Calculated properties

adsorbed Ni(PF<sub>3</sub>)<sub>4</sub> on NiAl(110) (mixed Al/Ni termination, H precoverage 11.0 nm⁻²), cell cross-section 1.64 nm^2 by RPBE//rev-vdW-DF2 (remark: the same calculation in rev-vdW-DF2 missed its lab check on clean surfaces) → binding energy to the surface (negative if bound) 0.25 eV, change in adsorbate binding energy from the clean surface (positive = weakened, negative = strengthened) 0.07 eV
SF<sub>4</sub> adsorbed on the clean m-HfO<sub>2</sub>(-111) surface, molecularly adsorbed at 0.76 per nm² by ωB97M-V//r²SCAN+rVV10 (remark: not checked against measurements; at best metastable, as a reacted form is lower in r2SCAN+rVV10) → ΔE<sub>ads</sub> (negative means binding) -0.91 eV